Task: estimate the HSE06 on r2SCAN+rVV10 geometries result for an isolated slab with 3 metal-atom layers built from bulk ferroelectric Pca21 ZrO2 in the (111) orientation (P ∥ c, F⁻(ads) on the P+ face and substitutional F_O on the P− face, 1 of each per 46 Å² cell) (remark: not checked against measurements).
Answer: surface energy σ (mean of both faces, relative to the crystal and free HF and H2O at 0 K) 0.73 J/m², formation energy relative to bulk monoclinic P21/c and gas-phase HF and H2O at 0 K 408.9 meV per cation, relative energy of the parent bulk polymorph, referenced to bulk monoclinic P21/c 62.7 meV per cation, reaction energy ΔEr of the bare film with HF, releasing H2O, per pair of charges placed on the faces (negative if exothermic) -2.650 eV, vacuum level offset ΔE_vac (positive polar face minus negative polar face) 0.37 eV and ionisation energy change ΔIE from the bare film (bulk band-edge reference, two-face average) 0.13 eV

Task: estimate the HSE06 on r2SCAN+rVV10 geometries result for an isolated slab with 3 metal-atom layers built from bulk ferroelectric Pca21 HfO2 in the (001) orientation (polar axis along c, 2 H2O adsorbed on each surface and 1 H⁺ transferred from the positive to the negative surface per 26 Å² cell) (remark: not checked against measurements).
Answer: surface energy σ (mean of both faces, relative to the crystal and free H2O at 0 K) -0.10 J/m², ΔE vs. bulk m-phase (P21/c) and free H2O at 0 K 17.3 meV per cation, relative energy of the parent bulk polymorph, referenced to bulk monoclinic P21/c 72.4 meV per cation and reaction energy ΔE_rxn for H2O uptake (per cell, bare-film reference, negative if downhill) -7.753 eV

Task: estimate the one-shot HSE06 on r2SCAN+rVV10 orbitals and geometries result for a free-standing (101) film of 8 cation layers cut from tetragonal (P42/nmc) Hf0.5Zr0.5O2 (indexed on a 3.6 × 3.6 × 5.2 Å cell, Hf and Zr in alternate planes, with 4 H2O taken up on each face per 45 Å² cell) (remark: the same calculation in r2SCAN+rVV10 missed its lab check).
Answer: surface energy σ (mean of both faces, relative to the crystal and free H2O at 0 K) -0.18 J/m² and adsorption energy per H2O relative to the bare film (negative if favorable) -0.954 eV

Task: estimate the r2SCAN+rVV10 result for a free-standing (110) film of 10 cation layers cut from rock salt (Fm-3m) AlN (bare) (remark: not checked against measurements).
Answer: surface energy σ (mean of both faces) 3.82 J/m², energy relative to bulk wurtzite (P63mc) 836.2 meV per cation, energy of the crystal that it was cut from relative to the bulk wurtzite (P63mc) phase 289.1 meV per cation and absolute vacuum-level difference between the two surfaces 0.01 eV

Task: estimate the HSE06 on r2SCAN+rVV10 geometries result for an unsupported (110) slab of rutile TiO2 (space group P42/mnm) containing 4 cation layers (2×1 cell, with 1 × (O replaced by 2 F) on each face per 38 Å² cell) (remark: not checked against measurements).
Answer: surface energy σ (mean of both faces, relative to the crystal and free HF and H2O at 0 K) -0.08 J/m², substitution energy per O replaced with 2 F, relative to the clean slab, with HF as reactant and H2O as by-product (negative if exothermic) -1.341 eV, absolute vacuum-level difference between the two surfaces 0.00 eV and ionisation energy change ΔIE from the bare film (bulk band-edge reference, two-face average) 0.64 eV